Simulation summary

TaW3S4Se4 (space group Imm2) by rev-vdW-DF2 -> near-Fermi-level density of states (DOS, window half-width ≈ 0.4 eV) 0.285 states/eV per atom
Co (space group Fm-3m), Rh substituting for Co, 1 in 27 by r²SCAN -> near-Fermi-level density of states (DOS, window half-width ≈ 0.4 eV) 0.780 states/eV per atom, spin polarization near EF -62.74 %, total spin moment per cell 48.15 μ_B, highest spin moment of any atom 1.871 μ_B
Sc5Pd2Au (space group I4/mcm) by HSE12s -> near-Fermi-level density of states (DOS, window half-width ≈ 0.4 eV) 0.752 states/eV per atom
Nb3MoAl4 (space group I4mm) by r²SCAN -> near-Fermi-level density of states (DOS, window half-width ≈ 0.4 eV) 0.650 states/eV per atom, VRH shear modulus G 65.90 GPa, aggregate Young's modulus Y (VRH) 171.7 GPa, mixing enthalpy with respect to P4/nmm MoAl and P4/nmm NbAl 6.948 meV per atom, νH 0.303, vL (polycrystal) 6.241 km/s
LuPd2Si2 (space group I4/mmm) by OFR2 -> near-Fermi-level density of states (DOS, window half-width ≈ 0.4 eV) 0.483 states/eV per atom
V2Ta3Nb2C7 (space group R3m) by TM -> near-Fermi-level density of states (DOS, window half-width ≈ 0.4 eV) 0.394 states/eV per atom
Ca2Ir2GaAl (space group C2/c), Au at the Ir position (AuIr), substituted fraction x = 1/8 by LDA -> near-Fermi-level density of states (DOS, window half-width ≈ 0.4 eV) 0.442 states/eV per atom
HfPd2In (space group P4/mmm), neutral Hf vacancy, 32-atom cell by r²SCAN -> near-Fermi-level density of states (DOS, window half-width ≈ 0.4 eV) 0.486 states/eV per atom
MgSn4Se5 (space group C2/m), Ga at the Sn position (GaSn) (site 2 of 2), substituted fraction x = 1/12 by optB88-vdW -> near-Fermi-level density of states (DOS, window half-width ≈ 0.4 eV) 0.224 states/eV per atom
eta-carbide-type Ti3Cu3O, Sb at the Cu position (SbCu) (6-fold site), substituted fraction x = 1/12 by PBEsol -> near-Fermi-level density of states (DOS, window half-width ≈ 0.4 eV) 0.867 states/eV per atom
Ti3Ru8Al5 (space group I4mm), neutral Ru vacancy (site 4 of 4), 32-atom cell by PBEsol -> near-Fermi-level density of states (DOS, window half-width ≈ 0.4 eV) 0.624 states/eV per atom
La6Sc3CoPt5 (space group Cmmm), near configuration by HSE06 -> near-Fermi-level density of states (DOS, window half-width ≈ 0.4 eV) 0.788 states/eV per atom
Ag5ZnSb (space group P4/mmm), Li at the Zn position (LiZn), substituted fraction x = 1/4 by r²SCAN -> near-Fermi-level density of states (DOS, window half-width ≈ 0.4 eV) 0.346 states/eV per atom
Ca2AgGa5 (space group P21/m) by rev-vdW-DF2 -> near-Fermi-level density of states (DOS, window half-width ≈ 0.4 eV) 0.308 states/eV per atom
A15 V3Al, In at the Al position (In_{Al}), substituted fraction x = 1/8 by optB88-vdW -> near-Fermi-level density of states (DOS, window half-width ≈ 0.4 eV) 1.464 states/eV per atom
Hf2Fe2Zn (space group P4/mbm), Cu substituting for Fe, 1 in 12 by PBEsol -> near-Fermi-level density of states (DOS, window half-width ≈ 0.4 eV) 0.959 states/eV per atom, spin polarization near EF -1.70 %, highest spin moment of any atom 0.281 μ_B